HfZrO4 (Pc), Sc on Hf's site next to a vacancy of O, polar orthorhombic phase, Hf and Zr in alternate (001) planes, charge 0, spin 1/2, on the O site with 2 Hf and 1 Zr at a mean 2.11 Å, about C1 symmetry, nucleus: Hf with 6 O at 2.02 to 2.22 Å, 3.61 Å from the atom with the most spin
functional: r2SCAN on HSE06 geometries
remark: the isotropic part lacks core polarization
A_iso(¹⁷⁷Hf): 60.2 MHz
¹⁷⁷Hf dipolar HFC A_dip (A∥ = A_iso + 2A_dip): 7.81 MHz

Ag (Fm-3m), C trapped at a vacancy, vacancies in equilibrium, under 1 bar each of CH4 and H2, if no compound forms
functional: DFT-r2SCAN
remark: not checked against measurements; a site further from the vacancy may bind it more
base-10 logarithm of the solid solubility of carbon at 100 °C in atoms per matrix atom: -71.8
base-10 logarithm of the solid solubility of carbon at 400 °C in atoms per matrix atom: -36.9
base-10 logarithm of the solid solubility of carbon at 800 °C in atoms per matrix atom: -20.5

amorphous SiO₂ surface bearing 4.1 OH per square nanometre, etch step (*O)2Si(OH)2 + HF(g) + NH3(g) → (*O)SiF(OH)2 + *OH + NH3(g) (HF breaking the Si-O back bond, with NH3 as the proton's relay), Si site with initial Si–O bond lengths of 1.60, 1.63, 1.64 and 1.64 Å, cell area 1.45 nm²
functional: ωB97M-V//r2SCAN+rVV10 with a CCSD(T) cluster correction
remark: not checked against measurements; a better way to the gas may need less; one patch of a glass that a learned potential made; one site of one small amorphous model; the surface is metastable, as it has a lower form
desorption energy of the volatile product: 0.66 eV

the reaction CH3C(CH2)NH2* → CH3C(CH)NH2* + H* on Pt(111)
functional: r2SCAN+rVV10//rev-vdW-DF2
remark: the same calculation in rev-vdW-DF2 missed its lab check
activation energy (E_a) relative to the adsorbed reactant state: 0.84 eV
apparent activation energy relative to the gas-phase reactant: -1.59 eV

H_i near the interfaces of the ZrO₂/SiO₂/Si(001) stack, 0.4 Å into the amorphous ZrO2 from interface 2, the first interface of SiO2 with ZrO2, bonded to 1 O at charge +1, bonded to 2 Zr at charge -1, Fermi level at the VBM of Si, against H2 molecules
functional: DFT-HSE06
remark: one site in one model; includes a wider rearrangement of the stack; not checked against measurements
defect formation energy in charge state +1: -0.50 eV

amorphous In-Ga-O with In:Ga = 1:5, O atom (bonded to 3 Ga at 1.84 to 1.89 Å) (the 3rd highest in coupling of 3 such), defect-free quenched configuration #6
functional: LAK on r2SCAN geometries
remark: such values missed their lab check; a learned potential made the glass
¹⁷O NMR quadrupolar coupling parameter C_Q: 4.94 MHz

amorphous Ga-Zn-O with Ga:Zn = 1:2, O atom (bonded to 1 Ga and 3 Zn; 2.93 Å from the defect) at an O vacancy holding one H (charge -1; as H on metal; the missing O was bonded to 1 Ga and 2 Zn; nearest metals Zn at 1.4 Å, Ga at 1.6 Å, Zn at 2.3 Å, Zn at 3.2 Å and Zn at 3.3 Å)
functional: LAK on r2SCAN geometries
remark: such values missed their lab check; a learned potential made the glass; metals trap two of the electrons, and in HSE06 such forms are almost never as stable as charge +1
¹⁷O NMR quadrupolar coupling parameter C_Q: -2.40 MHz

Fe interstitial near the SiO₂/Si(001) interface (model 2), interface 1, 1.5 Å deep in Si, 4 bonded O neighbours when charged +2, 6 bonded Si when charged -2
functional: TASK
remark: one site in one model; shallow levels aren't counted; includes a wider rearrangement of the stack; the defect moves or rebonds away from this site; a charge may be bound only by the small cell; its depth differs with its charge
q(E_F = E_VBM), Si: 2 e
charge state of lowest formation energy at the Si conduction band minimum: 0.00 e

GaN (P63mc), As on N's site at the threading edge (a-type) dislocation, Burgers vector 1/3⟨11-20⟩, line along [0001], glide plane (1-100), core structure: 8 ring, one defect per 10.4 Å of line
functional: DFT-r2SCAN
remark: this method missed its lab check in Si; the clean core has a lower form, which was corrected for; the core shifts or is rebuilt, so it depends on the defects' spacing
defect–dislocation interaction energy at defect charge q = 0, with attraction counted as positive: 3.53 eV
defect–dislocation interaction energy at defect charge q = +1, with attraction counted as positive: 4.37 eV

reaction 1/2 AlH3(N(CH3)3)(g) + 1/2 [Cu(Me-amd)]2(g) → Cu(s) + 1/2 AlH2(Me-amd)(g) + 1/2 HMe-amd(g) + 1/2 N(CH3)3(g), HMe-amd: N,N'-dimethylacetamidine, Me-amd: N,N'-dimethylacetamidinate
functional: ωB97M-V with measured sublimation enthalpies
remark: this method missed its lab check
enthalpy change of the reaction at 298 K: -0.88 eV

ClF3 adsorbed on hydroxylated β-Ga2O3(010), with 5.8 terminal OH and 5.8 bridging OH per nm², coverage 0.73 per nm², intact
functional: r2SCAN+rVV10
remark: partly dissociated, with a bond stretched by over 18%; at best metastable, as a reacted form is lower in r2SCAN+rVV10
net charge of the adsorbed species by Bader partitioning: -0.32 e
shift in the local vacuum level above the surface upon adsorption: 0.32 eV

hydroxylated rutile SnO2(110), with 4.7 terminal OH and 4.7 bridging OH per nm², reaction O-H* + In(acac)3 → O-In(acac)2* + Hacac (first ligand exchange), 1.29 nm² cell
functional: RPBE//r2SCAN+rVV10
remark: r2SCAN+rVV10 missed its lab check on barriers; sensitive to the slab's thickness; the saddle may be that of another motion
energetic span δE, max(E_j − E_i) with state j after state i, desorption included: 1.48 eV

pristine MgO(100), etch step ClF3(g) → ClF2 (on 2 Mg and 1 O) + F (on 2 Mg) (ClF3 breaking its Cl-F bond), supercell cross-section 1.41 nm²
functional: HSE06-D3(BJ)//r2SCAN+rVV10
theoretical electronic gap of the starting thin slab model, counting surface states: 4.86 eV
highest occupied level of the slab relative to the vacuum level before reaction: -6.12 eV
lowest unoccupied orbital energy of the initial slab on the absolute vacuum scale: -1.26 eV

surface reaction Rh(hfac)(CO)₂* -> Rh(CF₃C(O)CC(CF₃)O)(CO)₂* + H* over the (111) facet of Rh precovered with 10.2 Si per nm², 1.57 nm² cell, hfac: hexafluoroacetylacetonate
functional: harmonic transition-state theory on optB88-vdW//rev-vdW-DF2
remark: the same calculation in rev-vdW-DF2 missed its lab check on clean surfaces' barriers; the surface itself rearranges; the barrier may be too high, as the path starts above the reactants' lowest state; may be too fast, as any rise to the separated fragments isn't counted
log10 of the forward rate constant in s⁻¹ at 200 °C: 5.5
log10 of the forward rate constant in s⁻¹ at 300 °C: 6.8
log10 of the forward rate constant in s⁻¹ at 400 °C: 7.7

the product complex of the gas-phase ligand exchange MoH(O)2Cl + AlH3 → MoH2(O)2 + AlH2Cl, singlet
functional: PBE0-D3(BJ)//ωB97X-D3(BJ)
remark: not checked against measurements
relative enthalpy ΔH at 298 K (isolated reactants taken as zero): -177.7 kJ mol⁻¹

amorphous In-Zn oxide (In:Zn = 1:1), O atom (neighbours Zn at 1.92 Å (which has 3 O), In at 2.21 Å (6 O), In at 2.22 Å (5 O), In at 2.48 Å (4 O); 2.47 Å from the defect) at an O vacancy holding one H (charge +1; as H on metal; the missing O was bonded to 1 In and 2 Zn; nearest metals Zn at 1.8 Å, In at 2.1 Å, Zn at 2.4 Å, Zn at 3.4 Å and Zn at 3.5 Å)
functional: LAK on r2SCAN geometries
remark: such values missed their lab check; a learned potential made the glass; the structure isn't a minimum in HSE06
¹⁷O NMR quadrupolar coupling parameter C_Q: -3.00 MHz
asymmetry parameter of the nuclear quadrupole interaction: 0.28